Within r2SCAN on HSE06 geometries, C on Si's site next to a vacancy of O in α-quartz SiO2 (P3221) (charge -1, spin 1/2, about C1 symmetry, nucleus: O with 1 C at 1.38 Å and 1 Si at 1.64 Å, 1.38 Å from the atom with the most spin) is found to have a quadrupolar coupling constant χ of oxygen-17 of -9.60 MHz and a local spin population from Voronoi analysis of 0.072 electrons.
A nitrogen–vacancy defect pair (N_O–V_O) in alpha-Al2O3 (charge 0, spin 1/2, about C1 symmetry, nucleus: O with 4 Al at 1.86 to 1.99 Å, 1.94 Å from the atom with the most spin, mean of 2 alike) was studied in r2SCAN on HSE06 geometries, where its quadrupolar coupling constant χ of oxygen-17 equals 1.82 MHz and its local spin population from Voronoi analysis equals 0.035 electrons.
Within r2SCAN on HSE06 geometries, a chromium substitutional on hafnium in monoclinic HfO2 (No. 14) (charge +2, spin 1, about C1 symmetry, nucleus: O with 3 Hf at 2.15 to 2.20 Å and 1 O at 2.38 Å, 2.96 Å from the atom with the most spin) (remark: a lower, rearranged state exists) is found to have a quadrupolar coupling constant χ of oxygen-17 of -11.0 MHz and a local spin population from Voronoi analysis of 0.700 electrons.
The hafnium vacancy in hafnon (HfSiO4) (charge -1, spin 1/2, about C1 symmetry, nucleus: O with 1 Si at 1.69 Å and 1 Hf at 2.36 Å, with the most spin) was studied in r2SCAN on HSE06 geometries (remark: this charge is never the stable one), where its quadrupolar coupling constant χ of oxygen-17 equals -13.0 MHz and its local spin population from Voronoi analysis equals 0.788 electrons.
Within r2SCAN on HSE06 geometries, a vacancy of O in wurtzite ZnO (P63mc) (charge +1, spin 1/2, about C3v symmetry, nucleus: O with 4 Zn at 1.97 Å, 4.9 Å from the atom with the most spin, mean of 6 alike) (remark: this charge is never the stable one) is found to have a quadrupolar coupling constant χ of oxygen-17 of 0.03 MHz and a local spin population from Voronoi analysis of 0.002 electrons.
An aluminum–oxygen defect pair (Al_Zn–O_i) in InGaZnO4 (No. 10) (Ga and Zn ordered in rows, charge 0, spin 1/2, about C1 symmetry, nucleus: O with 1 Al at 1.82 Å, 1 Ga at 1.82 Å, 1 O at 2.05 Å and 1 Zn at 2.24 Å, part of the defect, 2.05 Å from the atom with the most spin) was studied in DD-PBE0 on HSE06 geometries (remark: this charge is never the stable one; the sign means little, as η is near 1), where its quadrupolar coupling constant χ of oxygen-17 equals -5.45 MHz.
A carbon substitutional on oxygen in rock salt MgO (charge +3, spin 1/2, about Cs symmetry, nucleus: O with 1 C at 1.43 Å and 5 Mg at 2.11 to 2.41 Å, 1.43 Å from the atom with the most spin, mean of 2 alike) was studied in r2SCAN on HSE06 geometries (remark: this charge is never the stable one), where its quadrupolar coupling constant χ of oxygen-17 equals -8.30 MHz and its local spin population from Voronoi analysis equals 0.099 electrons.
A nitrogen interstitial defect in monoclinic ZrO2 (charge -2, spin 1/2, about C1 symmetry, nucleus: O with 4 Zr at 2.09 to 2.87 Å, 2.42 Å from the atom with the most spin) was studied in r2SCAN on HSE06 geometries (remark: this charge is never the stable one), where its quadrupolar coupling constant χ of oxygen-17 equals 1.72 MHz and its local spin population from Voronoi analysis equals 0.019 electrons.
The oxygen vacancy in rutile TiO2 (No. 136) (charge 0, spin 1, about C1 symmetry, nucleus: O with 3 Ti at 1.88 to 2.03 Å, 2.03 Å from the atom with the most spin) was studied in DFT-HSE06 (remark: the sign means little, as η is near 1), where its quadrupolar coupling constant χ of oxygen-17 equals -1.25 MHz and its ηQ equals 0.97.
An oxygen antisite on the nitrogen site in sinoite (Si2N2O) (charge 0, spin 1/2, about C1 symmetry, nucleus: O with 2 Si at 1.62 Å, 3.78 Å from the atom with the most spin) was studied in r2SCAN on HSE06 geometries (remark: this charge is never the stable one), where its quadrupolar coupling constant χ of oxygen-17 equals -5.00 MHz and its local spin population from Voronoi analysis equals 0.002 electrons.
Within r2SCAN on HSE06 geometries, a vacancy of O in β-Ga2O3 (C2/m) (charge +1, spin 1/2, on the O site with 3 Ga at a mean 1.91 Å, about Cs symmetry, nucleus: O with 4 Ga at 1.92 to 2.09 Å, 4.23 Å from the atom with the most spin) (remark: this charge is never the stable one) is found to have a quadrupolar coupling constant χ of oxygen-17 of -2.59 MHz and a local spin population from Voronoi analysis of 0.019 electrons.
A nitrogen substitutional on oxygen in zircon-type ZrSiO4 (charge 0, spin 1/2, about Cs symmetry, nucleus: O with 1 Si at 1.63 Å and 2 Zr at 2.13 to 2.29 Å, 2.83 Å from the atom with the most spin, mean of 2 alike) was studied in PBEsol on HSE06 geometries (remark: the sign means little, as η is near 1), where its quadrupolar coupling constant χ of oxygen-17 equals -2.32 MHz.